DFT results

r2SCAN-D4/SMD//B3LYP-D4 run on neutral Ge–Si bond hydrolysis in GeH(OH)2–SiH3 (SiGe cluster model) in water, 3 further explicit waters, in pure water, direct path with no adduct (remark: this method missed its lab check) finished: Gibbs energy of the reactant complex relative to the separated reactants (25 °C) = 6.0 kJ/mol, Gibbs energy of the first transition state relative to the separated reactants (Ge-O forms, Ge-Si breaks and H transfer, 25 °C) = 152.5 kJ/mol, Gibbs energy of the intermediate relative to the separated reactants (with the bond broken and a new group on the center, 25 °C) = 140.2 kJ/mol, Gibbs energy of the product complex relative to the separated reactants (25 °C) = -14.2 kJ/mol
r2SCAN ΔSCF on r2SCAN+rVV10 geometries run on clean (001)-oriented C54 TiSi2 surface, surface Ti atom (bonded to 7 Si, and to F of the adsorbate; 0.1 Å above the adsorbate-free surface's top heavy atom; one of 3 alike) beside reacted WF6 (split into F4W (on Si and Ti), F (on Si and Ti) and F (on Ti)), coverage 0.64 per nm² (remark: its lab check passed, but had no case like this; the thin slab distorts; the surface is metastable, as it has a lower form; its calibration, in a metal, may not carry over; other products may be lower) finished: core-level Ti 2p3/2 binding energy (from the Fermi level, calibrated to one measured line) = 454.32 eV
LDA on r2SCAN+rVV10 geometries run on 4-cation-layer free-standing R3 HfO2(111) slab, indexed on a 5.1 × 5.1 × 5.1 Å cell, bare, faces named by its polarization as cut (remark: not checked against measurements; the film left that phase as it relaxed, and what it became depends on the search) finished: excess energy per surface area (mean of both faces, relative to the crystal) = 1.211 J/m², energy relative to the bulk monoclinic (P21/c) phase = 599.1 meV per cation, vacuum level at the polarization's positive face minus that at its negative face = -1.63 eV
HSE06 on r2SCAN geometries run on an extra Mg atom in fluorosilicate glass (SiOF) with 7% F, charge +1, Fermi level at mid-gap, mean over cells' lowest sites (remark: not checked against measurements; the glass is a bond-switching model) finished: solution energy (against a free Mg atom) = -1.05 eV
ωB97M-V//ωB97X-D3(BJ) run on gaseous NiCp, name: (cyclopentadienyl)nickel finished: vertical ionization energy = 6.87 eV, adiabatic ionization energy = 6.92 eV
r2SCAN run on diamond cubic Si (space group Fd-3m), Au on Si's site next to C on Si's site, net spin 1 μB at charge 0 and 2 μB at charge -1 (remark: the spin is unsure; other motions may carry the capture; such barriers missed their lab check, and real ones can be far lower) finished: Marcus capture barrier (hole capture at charge -1) = 0.44 eV
LAK ΔSCF on r2SCAN geometries run on low-density a-InGaZnO4 (ρ = 5.53 g/cm³), Zn atom (neighbours O at 1.93, 1.96, 1.97 and 2.09 Å; nearest metal In at 3.00 Å; 2.29 Å from the defect) at interstitial H (charge +1; as a hydroxyl; nearest metals Zn at 2.3 Å, Ga at 2.4 Å, Zn at 2.8 Å, Zn at 2.9 Å and Zn at 3.1 Å) (remark: not checked against measurements; a learned potential made the glass; without the cell's charged background, about 0.2 eV higher per unit of positive charge) finished: core-level Zn 2p binding-energy shift (relative to its element's mean in the defect-free film) = 0.45 eV
r2SCAN+rVV10 run on wurtzite GaN with Ca on 8.33% of the cation sites and Hf on 8.33% of the cation sites, (0001) film at -2% biaxial strain, one quasi-random Ga40Ca4Hf4N48 cell (remark: this method missed its lab check) finished: optical permittivity perpendicular to c = 5.54, optical permittivity along c = 5.84
r2SCAN run on Ga-Zn-O in the amorphous phase (Ga:Zn at. ratio 5:1), Ga atom (neighbours O at 1.81, 1.84 and 1.86 Å; nearest metal Ga at 2.73 Å; 1.86 Å from the defect) with the most spin in its sphere at an O vacancy holding one H (charge 0; as H on metal; the missing O was bonded to 2 Ga and 1 Zn; nearest metals Ga at 1.8 Å, Ga at 2.0 Å, Zn at 2.4 Å, Ga at 3.1 Å and Ga at 3.1 Å) (remark: a learned potential made the glass; this form is never the stable one in HSE06) finished: net s spin on the atom (in its PAW sphere) = 0.051 electrons, net p spin on the atom (in its PAW sphere) = 0.090 electrons, net d spin on the atom (in its PAW sphere) = 0.017 electrons
rev-vdW-DF2 run on Al(C2H5)F adsorbed on Al/Ir-terminated IrAl(110) finished: shortest bond from adsorbate Al to surface Ir = 2.56 Å, shortest bond from adsorbate Al to surface Al = 2.72 Å, shortest bond from adsorbate F to surface Al = 1.91 Å, Al-C bond length within the adsorbate = 1.96 Å, C-H bond length within the adsorbate = 1.10 Å, C-C bond length within the adsorbate = 1.53 Å
r2SCAN run on 4H-silicon carbide, Mg substitutional on Si (Mg_{Si}), in its lowest form at each charge (remark: not checked against measurements) finished: transition level above valence band (-1/-2) = 0.93 eV, pressure coefficient of the transition level's height above the valence band (-1/-2) = 2 meV/GPa, pressure coefficient of the transition level's depth below the conduction band (-1/-2) = 0 meV/GPa
rev-vdW-DF2 run on the reaction Ir(acac)* + H* → Ir* + Hacac* on Ir(211), Hacac: acetylacetone (enol), acac: acetylacetonate (remark: this method puts whole depositions too far uphill) finished: reaction energy (each species adsorbed separately) = 0.44 eV
r2SCAN+rVV10 run on tetragonal (P42/nmc) Hf0.5Zr0.5O2 co-doped with 12.5 at.% La and 12.5 at.% Ta (cation basis), stress-free, one quasi-random Hf12Zr12La4Ta4O64 cell (remark: the tetragonal cell is distorted, and is tetragonal only on average; the atoms moved further after the cell was relaxed, which leaves some stress) finished: effective coordination number of La = 7.8, mean bond length of La = 2.429 Å, effective coordination number of Hf = 6.8, mean bond length of Hf = 2.147 Å, effective coordination number of Zr = 6.5, mean bond length of Zr = 2.147 Å
transition-state theory on ωB97M-V//r2SCAN+rVV10 run on hydroxylated m-ZrO2(-111) with 4.5 bridging OH/nm², reaction O-H* + HfCp(NMe2)3 → O-Hf(C5H5)(NMe2)2* + HNMe2 (HfCp(NMe2)3 = (cyclopentadienyl)tris(dimethylamido)hafnium), 1.33 nm² cell, gas at 10 Pa (remark: r2SCAN+rVV10 missed its lab check on sticking probabilities; a lower, reacted state exists) finished: log10 of the reverse rate constant in s⁻¹ (250 °C) = -14.5, log10 of the reaction probability per collision (250 °C) = 0.0
transition-state theory on HSE06-D3(BJ)//r2SCAN+rVV10 run on OH-terminated a-MoO3 (4.1 OH/nm²) as a model for molybdenum native oxide, reaction [C6H6N]* + HfCl4 → Cl* + [C6H6N]HfCl3 at a full inhibitor layer of aniline (bound by aniline + OH* → C6H6N* + H2O; 2.7 per nm²), 1.46 nm² cell, gas at 10 Pa (remark: not checked against measurements; from a constrained structure, not a true saddle; one patch of a glass that a learned potential made; the products lie above the transition state; with estimated vibrations) finished: log10 of the rate constant of the reaction from the adsorbed state in s⁻¹ (250 °C) = -5.4
HSE06 on r2SCAN geometries run on boron nitride (space group F-43m, cubic), In substituting for B at the (111) coherent twin boundary, a rotation twin, charge 0 (remark: not checked against measurements) finished: segregation energy (on the site nearest the fault plane, negative if bound) = -0.227 eV, segregation energy (on the lowest site near the fault, negative if bound) = -0.316 eV